| Crystal | Space group | Case | Method | Remark | Result | experimental value |
|---|---|---|---|---|---|---|
| trigonal WNbS<sub>2</sub>Se<sub>2</sub> | P3m1 | substitutional Sb impurity at the S site (next to 3 W), substituted fraction x = 1/8 | r2SCAN+D3(BJ)+SOC | - | density of electronic states g(E) within roughly 0.4 eV on either side of the Fermi level 0.470 states/eV per atom | - |
| tetragonal TiTaNbC<sub>3</sub> | I4mm | neutral C vacancy defect (next to 1 Nb, 4 Ta and 1 Ti), simulation box of 30 atoms | DFT-r2SCAN | - | mean radial shift ⟨Δr⟩ of the defect's first neighbours (negative if inward) 0.087 Å; maximum change in position of a host atom 0.100 Å | - |
| rhombohedral WSTe | R3m | 2D sheet, 3L | rev-vdW-DF2 | - | energy of cleavage 0.6 J/m2 | - |
| monoclinic Al<sub>3</sub>GaO<sub>6</sub> | Cm | substitutional N impurity at the O site (site 3 of 6), substituted fraction x = 1/24 | WC | doubtful: it includes the strain energy of another functional's geometry | substitution energy E<sub>sub</sub> 5.2 eV | - |
| cubic MgO | Fm-3m | (1 1 0) surface plane, film 10.4 angstroms in thickness | PBE0@PBE | - | electron affinity χ 1.9 eV | MgO (Fm-3m): electron affinity 1 eV |
| orthorhombic HfGe<sub>3</sub>O<sub>8</sub> | Cmmm | - | DFT-PBE | - | theoretical largest energy gap near the Fermi level 1.794 eV; theoretical E<sub>LUMO</sub> − E<sub>HOMO</sub> 1.794 eV | - |
| triclinic GaAl<sub>5</sub>P<sub>4</sub>Sb<sub>2</sub> | P1 | substitutional Ge impurity at the Sb site (next to 4 Al), substituted fraction x = 1/4 | PBEsol+D3 | doubtful: it includes the strain energy of another functional's geometry | substitution energy E<sub>sub</sub> 0.3 eV | - |
| rock-salt ZnO | Fm-3m | (001) surface, 4.3 Å film | rSCAN | - | electron affinity χ 4.1 eV | ZnO (wurtzite, P63mc): electron affinity 4.35 eV |
| orthorhombic MgZnF<sub>4</sub> | Cmmm | (1 0 0) surface plane, film 16.8 angstroms in thickness | SevenNet-0 (machine-learned potential) | - | surface energy γ 0.5 J/m2 | - |
| CsLiBr2 | P4/nmm | (100) surface, 13.1 Å film | PBE+D3 | - | ionization potential (IP) 6.0 eV | - |
| In2SeS | R3m | sheet, 2 layers | rVV10 | - | electron affinity χ 4.9 eV | - |
| tetragonal Ir<sub>3</sub>Rh | I4/mmm | (1 0 0) surface plane, film 5.7 angstroms in thickness | DFT-PBEsol | - | vacuum work function 5.4 eV | - |
| monoclinic Hf<sub>2</sub>Zr<sub>3</sub>S<sub>10</sub> | C2/m | - | DFT-r2SCAN | doubtful: differences from other cells or methods may come from unequal k-meshes, smearings or other settings | hole effective mass (harmonic mean over directions) 0.801 m₀ | - |
| tetragonal CaMoO<sub>4</sub> | I4<sub>1</sub>/amd | - | PBEsol+U | doubtful | hole effective mass (harmonic mean over directions) 7.180 m₀ | - |
| Mg3Zn2O5 | Immm | (001) surface, 15.1 Å film | DFT-r2SCAN | - | ionization potential (IP) 5.9 eV | - |
| rock-salt BaSe | Fm-3m | (110) surface, 9.3 Å film | DFT-PBE | - | electron affinity χ 2.0 eV | BaSe (cubic, Fm-3m): electron affinity 0.95 eV (298 K) |
| HfTi2VO8 | Pm | Ta substituting for Ti (site 2 of 2), 1 in 4 | DFT-PBEsol | doubtful: the moment doesn't fit the electron count, so bands are partly filled on this k-mesh | net spin magnetization integrated over the cell 2.775 Bohr magnetons; highest spin magnetic moment among all atomic sites 1.155 Bohr magnetons | - |
| CdHgZnTe3 | Imm2 | (010) surface, 6.7 Å film | PET-OMat-S (machine-learned potential) | - | surface energy γ 0.2 J/m2 | - |
| wurtzite BN | - | (10-10) surface plane, film 6.6 angstroms in thickness | DFT-r2SCAN | - | surface energy γ -0.4 J/m2 | - |
| rhombohedral GeSb<sub>2</sub>Se<sub>2</sub>Te<sub>2</sub> | R3m | - | LDA+SOC | doubtful: it includes the strain energy of another functional's geometry | ΔE<sub>f</sub> -0.1 eV atom⁻¹ | - |
| TiSn3S4Te4 | C2/m | - | DFT-PBEsol | - | ΔE<sub>f</sub> -0.4 eV atom⁻¹ | - |
| tetragonal CoNiIn<sub>2</sub> | P4/mmm | (1 1 0) surface plane, film 6.6 angstroms in thickness | DFT-r2SCAN | doubtful | vacuum work function 4.6 eV | - |
| orthorhombic CoCuSi<sub>2</sub> | Pmn2<sub>1</sub> | (0 1 0) surface plane, film 5.2 angstroms in thickness | DFT-PBE | - | density of electronic states g(E) within roughly 0.2 eV on either side of the Fermi level 0.786 states/eV per atom | - |
| trigonal Ga<sub>3</sub>Al<sub>5</sub>As<sub>8</sub> | P3m1 | substitutional Zn impurity at the Ga site (site 2 of 3), substituted fraction x = 1/9 | MS2 | - | theoretical E<sub>LUMO</sub> − E<sub>HOMO</sub> 0.000 eV | - |